Calculated properties

Q: What does rev-vdW-DF2 give for an ordered monolayer of the thiol C7H8S (R-SH → RS* + H*, R = benzyl, H* on a surface anion) on bare (001) surface of the monoclinic polymorph of HfO2 (remark: this kind of calculation missed its lab check; at one density or more, includes a rearrangement of the surface)?
A: The most favorable packing density by energy per molecule (2.53 or 3.79) is 2.53 molecules/nm².

Q: What does harmonic transition-state theory on rev-vdW-DF2 give for the reaction CHC(O)CHC(O)O* + O* → CC(O)CHC(O)O* + OH* on Pt(111) (remark: this method missed its lab check on barriers)?
A: The common logarithm of the rate constant of the forward reaction in s⁻¹ per site, at 200 °C and unit coverages is -1.1, the common logarithm of the rate constant of the forward reaction in s⁻¹ per site, at 300 °C and unit coverages is 1.4, the common logarithm of the rate constant of the forward reaction in s⁻¹ per site, at 400 °C and unit coverages is 3.2 and the 300 °C reverse rate constant per site at unit coverages, log10(k/s⁻¹) is 1.6.

Task: estimate the DFT-r2SCAN result for crystalline InP (F-43m) containing 6.25 Ga_In impurities per hundred In sites (1.2×10²¹ cm⁻³) (periodic dopant array, charge state q = 0, cell fixed to the undoped r2SCAN+rVV10 lattice, no SOC) (remark: not checked against measurements).
Answer: no. of free carriers per dopant (host conduction or valence band) 0.00

Q: What does rev-vdW-DF2 with spin-orbit coupling give for a BP/MoSSe heterobilayer (BP above, MoSSe ordered S–Mo–Se bottom to top) in the AbA Ba stacking (anion positions in capital letters, lowest plane first, strained to remove the lattice mismatch) (remark: not checked against measurements)?
A: The VBM at K relative to the vacuum level above is -5.292 eV, the share of the VBM partial charge density in layer 1 from the bottom is 100 %, the share of the VBM partial charge density in layer 2 from the bottom is 0.00 %, the conduction band edge at K with respect to the vacuum level above the slab is -4.395 eV, the CBM weight on layer 1 from the bottom is 9 % and the CBM weight on layer 2 from the bottom is 91 %.

Q: What does DFT-HSE06 give for t-HfO2 (space group P42/nmc) with 3.12% Sr on cation sites, 1.56% compensating V_O and 3.12% uncompensated V_O, each per O site (fully relaxed, single Hf31SrO61 SQS) (remark: the same calculation in r2SCAN+rVV10 missed its lab check; the tetragonal cell is distorted, and is tetragonal only on average)?
A: The mean static k value at fixed strain is 28.8, the minimum principal value of the static relative permittivity tensor at fixed strain is 21.2, the median principal value of the static relative permittivity tensor, constant strain is 28.5 and the maximum principal value of the clamped static dielectric tensor (constant strain) is 36.8.

Q: What does DFT-PBEsol give for decohesion at a (0001) layer of tantalum atoms substituting for cobalt in hexagonal Co (space group P6_3/mmc, no. 194) (Γ_Ta = 4.78 nm⁻² (1 per 4 primitive 2D cells), cell charge q = 0, cut between atomic planes spaced by 1.98 Å, post-cleavage state with Ta on the geometry-optimized surface)?
A: The work function Φ (of the face with Ta) is 4.91 eV.

Q: What does DFT-r2SCAN give for F trapped at a vacancy of N in Ta4N5 (space group I4/m) (the lowest of the inequivalent N sites, F next to 4 Ta and 12 N)?
A: The lowest of the three local vibrational mode energies of F (host atoms fixed) is 27 meV, the F vibrational energy ħω (middle of three modes, frozen host lattice) is 28 meV and the highest F vibrational frequency ħω in the rigid-lattice approximation is 28 meV.

Task: estimate the DFT-r2SCAN result for a Zn atom (with a share of the trapped electrons; neighbours O at 1.97, 2.06 and 2.10 Å; nearest metal Ga at 2.45 Å; 2.72 Å from the defect) at interstitial H (charge -1; as a hydroxyl; nearest metals Zn at 2.6 Å, Zn at 2.7 Å, In at 3.0 Å, Ga at 3.5 Å and In at 3.8 Å) in reduced-density amorphous InGaZnO4 (ρ = 4.75 g cm⁻³) (remark: a learned potential made the glass; the structure isn't a minimum in HSE06; metals trap two of the electrons, and in HSE06 such forms are almost never as stable as charge +1; includes a lasting rearrangement of the glass).
Answer: sphere-projected s population difference for the same atom (defective minus defect-free) 0.07

Q: What does PBEsol ΔSCF on r2SCAN+rVV10 geometries give for a surface Si atom (bonded to 3 N, and to F of the adsorbate; 0.3 Å below the adsorbate-free surface's top heavy atom; one of 3 alike) beside reacted MoF6 (split into F3Mo (on N) and 3 × F (on Si)) on clean (0001) surface of β-Si3N4 (surface coverage 0.67 nm⁻²) (remark: its lab check passed, but had no case like this; the surface is metastable, as it has a lower form; other products may be lower)?
A: The Si 2p3/2 BE (vs. E_vac of the adsorbate-free surface, one-point calibration to experiment) is 107.18 eV and the Si 2p3/2 binding energy shift relative to the substrate peak is 0.45 eV.

Q: What does HSE06 on r2SCAN geometries give for an O atom (bonded to 1 Ga and 3 Zn at 1.95 to 2.11 Å) in a-GaZnO (Ga:Zn = 1:5) (melt-quench model no. 3, without defects) (remark: such values missed their lab check; a learned potential made the glass)?
A: The ¹⁷O quadrupole coupling C_Q (eQV_zz/h) is 2.03 MHz.

Task: estimate the RPBE//r2SCAN+rVV10 result for the reaction O-Fe(C5H5)* + H2 → O-FeH* + CpH (co-reactant's ligand exchange; following O-H* + FeCp2 → O-Fe(C5H5)* + CpH; the grafted Fe is bonded to one O and one OH of the surface) on OH-terminated α-cristobalite SiO2(101), 4.9 single SiOH/nm² (1.63 nm² supercell) (remark: not checked against measurements).
Answer: precursor-state adsorption energy before reaction (negative = bound) 0.19 eV, reaction energy after desorption of the gaseous product, relative to the separated reactants 0.89 eV, E_rxn with the gaseous product still adsorbed, relative to the separated reactants 0.37 eV and desorption energy E_des (gaseous product) 0.52 eV

Task: estimate the optB88-vdW on rev-vdW-DF2 geometries result for an ordered monolayer of the amine C18H39N (R-NH2 → RNH2*, R = octadecyl) on clean Ni(111) single-crystal surface (grafting density 5.5 molecules/nm², 2 per simulation cell) (remark: not checked against measurements; uncertain by about 0.2 μB).
Answer: change in the ferromagnetic slab's spin magnetic moment on monolayer formation -0.2 μB per molecule

Task: estimate the harmonic transition-state theory on RPBE//rev-vdW-DF2 result for the reaction Rh(Me-amd)(CO)2* → Rh(Me-amd)(CO)* + CO* on Rh(111) precovered with 15.9 Zn per nm² (1.57 nm² cell, Me-amd: N,N'-dimethylacetamidinate) (remark: the barrier may be too high, as the path starts above the reactants' lowest state; may be too fast, as any rise to the separated fragments isn't counted).
Answer: reactive sticking coefficient at 300 °C (log10) -18.9

Task: estimate the r2SCAN-D4//ωB97X-D3(BJ) result for the reactant complex of the gas-phase ligand exchange Ti(CH3)2Cp2 + AlCl3 → Ti(CH3)2CpCl + AlCpCl2 (total electron spin 0) (remark: not checked against measurements).
Answer: 298 K enthalpy referenced to the isolated reactants -95.8 kJ mol⁻¹

Q: What does HSE06 ΔSCF on r2SCAN geometries give for the O atom (of those within 4 Å) whose 1s level changes most at an O vacancy holding one H (charge -1; with two electrons trapped on metals) in a-In–Ga–Zn–O with cation ratio In:Ga:Zn = 1:1:4 (remark: not checked against measurements; a learned potential made the glass; most sites may ionize in a larger cell; some sites include a lasting rearrangement of the glass; most sites are probably less stable than at charge +1)?
A: The O 1s ΔBE spread (1σ over 22 sites) is 0.56 eV.

Q: What does DD-r2SCAN give for the Al-vacancy pair (Al_Mg–Va_Mg) in rock salt MgO (most stable configuration of each charge state) (remark: not checked against measurements)?
A: The (0/+) donor level above the valence band is 1.57 eV, the pressure derivative of the (+1/0) level position above the valence-band maximum is -5 meV/GPa and the d[EC − ε(+1/0)]/dP is 70 meV/GPa.

Q: What does r2SCAN on r2SCAN+rVV10 geometries give for a Cl atom (bonded to Cl) of intact adsorbed Cl2 on pristine In0.5Ga0.5As(110) (surface coverage 0.69 nm⁻²) (remark: the alloy is an ordered stand-in; at best metastable, as a reacted form is lower)?
A: The ground-state q_Bader(Cl) is -0.31 e.

Task: estimate the DD-PBE0 on HSE06 geometries result for Ca on Ga's site next to Hf on Ga's site in β-Ga2O3 (space group C2/m) (charge +1, spin 1/2, on the Ga site with 6 O at a mean 2.00 Å and the Ga site with 6 O at a mean 2.00 Å, about C1 symmetry, nucleus: Ga with 4 O at 1.80 to 1.91 Å, 1.91 Å from the atom with the most spin) (remark: the isotropic part lacks core polarization).
Answer: A_iso(⁶⁹Ga) -72.5 MHz and ⁶⁹Ga anisotropic hyperfine parameter b (A∥ = a + 2b) 1.89 MHz

Task: estimate the DFT-HSE06 result for the H-decorated V_O near the interface between SiO2 and GaN(1-100) (0.7 Å deep in a-SiO2, measured from interface 1) (remark: one site in one model).
Answer: net spin moment, q = +1 0.00 μ_B, nearest-neighbor distance of the H atom, to Si, charge state +1 1.573 Å and IAO partial charge on H (charge state +1) -0.16 e

Q: What does HSE06-D3(BJ)//r2SCAN+rVV10 give for the reaction AlCl3* + TMEDA(g) → AlCl3(TMEDA)* (TMEDA = tetramethylethylenediamine) at a top Al atom (originally bonded to 3 O) on bare a-Al2O3 slab (1.11 nm² supercell) (remark: not checked against measurements; a state may be metastable; crowded by its periodic images; one patch of a glass that a learned potential made)?
A: The ligand uptake energy (negative = exothermic) is -0.89 eV.

Q: What does ωB97M-V//ωB97X-D3(BJ) give for the gas-phase dissociation YPhCl2 → YCl2 + Ph (remark: not checked against measurements)?
A: The bond dissociation energy at 0 K is 3.51 eV.

Q: What does LAK on r2SCAN geometries give for MgZnO2 (space group 26, Pmc2₁) with an Ce concentration of 6.6×10²⁰ cm⁻³ on Mg sites (3.12% of them) (periodically doped ordered alloy, neutral impurities, r2SCAN cell parameters from before doping, excluding SOC) (remark: not checked against measurements)?
A: The mean energy of the lowest majority-spin Ce f level in the conduction band (above the valence band edge) is 3.08 eV, the bottom of the lowest majority-spin Ce f level in the conduction band (above the valence band edge) is 3.08 eV, the top of the lowest majority-spin Ce f level in the conduction band (above the valence band edge) is 3.08 eV, the filling of the lowest majority-spin Ce f level in the conduction band is 100 % and the share on Ce of the lowest majority-spin Ce f level in the conduction band is 99 %.

Q: What does LAK on r2SCAN geometries give for beryllium-doped GaAlAs2 (P-4m2) containing 3.4×10²⁰ cm⁻³ of substitutional Be_Ga (3.12% of that sublattice) (periodically doped ordered alloy, neutral impurities, r2SCAN cell parameters from before doping, excluding SOC) (remark: not checked against measurements)?
A: The band velocity at the Fermi surface normalized to the undoped band's (corrected for the dopant array's band folding) is 0.99, the retained spectral weight (unfolded band, Fermi surface) is 98 %, the contribution of beryllium orbitals to the band on the Fermi surface (FS) is 0.6 % and the projected weight of the undoped band on the atom to be replaced, at the Fermi surface is 0.5 %.

Q: What does HSE06-D3//r2SCAN+rVV10 give for CF4 adsorbed on the clean InP(110) surface (0.68 intact molecules per nm²) (remark: the same calculation in r2SCAN+rVV10 missed its lab check)?
A: The adsorbate binding energy Eb (more negative = stronger binding) is -0.19 eV.

Task: estimate the RPBE on rescaled r2SCAN geometries result for an unsupported (110) film with a thickness of 1.14 nm, made of cubic Cu (space group Fm-3m, no. 225) (9 atomic layers thick, top surface covered by an ordered hydrogen overlayer at 5.5 atoms nm⁻²) (remark: this method missed its lab check on elements' work functions).
Answer: average work function of the top and bottom surfaces 4.53 eV

Task: estimate the DFT-r2SCAN result for an extra Ti atom in hydrogenated amorphous silicon nitride (SiN:H) with 20% H (Fermi level at mid-gap) (remark: not checked against measurements; the glass is a bond-switching model; no lower charge was tried).
Answer: most stable charge state 0.00 e

Task: estimate the rev-vdW-DF2 result for an ordered monolayer of the carboxylic acid C12H24O2 (R-COOH → RCOO* + ½ H2, R = undecyl) on clean RuAl(110) (grafting density 3.19 molecules/nm², 2 per simulation cell) (remark: r2SCAN+rVV10's magnetism here may be an artefact).
Answer: number of gauche defects in the chains 0 per cell, number of adsorbate–surface bonds averaged over the molecules 2 per molecule, mean bond length between adsorbate O and surface Al 1.90 Å and mean bond length between adsorbate O and surface Ru 2.16 Å

Q: What does HSE06-D3(BJ)//r2SCAN+rVV10 give for the reaction I* + H* → HI(g) (recombinative desorption) at facing atoms of two dimer rows (Ge-I and Sn-H) on H-terminated Ge(001)-(2×1) except at the reaction site (2.56 nm² supercell) (remark: not checked against measurements)?
A: The ΔE(ads. products), pre-desorption reaction energy is 2.14 eV.

Task: estimate the ωB97X-D3(BJ) result for the vapor-phase ligand metathesis of NbH2F3 with BH3 giving NbH3F2 and BH2F.
Answer: molar reaction entropy ΔrS at T = 298 K and p = 1 bar 13.8 J/(mol K) and ZPE contribution to the enthalpy of reaction 1.2 kJ mol⁻¹

Task: estimate the TASK result for B on Si's site with added H near the interface of HfO2 on Si(001) (3.1 Å into the Si from interface 1, the upper (001) face of Si against HfO2) (remark: one site in one model; one charge is only metastable; the passivant doesn't stay bonded at the defect; the same calculation in HSE06 missed its lab check).
Answer: ε(-1/-2) − E_VBM, Si 1.51 eV

Task: estimate the r2SCAN+rVV10//rev-vdW-DF2 result for the reaction AlH3(N(CH3)3)* → AlH3* + N(CH3)3* on Al-terminated Al3Ta(110) precovered with 7.2 Cl per nm² (supercell area of 1.4 nm²) (remark: the same calculation in rev-vdW-DF2 missed its lab check on clean surfaces' barriers; the layer has a lower arrangement that the search missed; the surface itself rearranges; may include a further rebuilding of the surface; further bonds break past the saddle).
Answer: ETS relative to the gas-phase reactant -0.43 eV and ΔETS relative to the clean surface (gas-phase reference for both) 0.70 eV

Q: What does r2SCAN+rVV10 give for one Cs atom on a free-standing 1H-MoTe2 monolayer with a top-bottom Te vacancy pair at the closest possible separation (remark: this method missed its lab check)?
A: The binding energy at the most stable site, relative to the free atom (positive = bound) is 2.75 eV, the saddle-point energy for passing through, measured from the free-atom limit is -0.63 eV, the energy at the most stable site relative to bulk Cs is -1.97 eV, the transition-state energy for passing through the sheet, relative to bulk Cs is 0.15 eV, the relative energy of the deepest site (zero: adatom on pristine sheet) is -1.03 eV and the relative energy of the pass-through transition state (zero: adatom on pristine sheet) is 1.09 eV.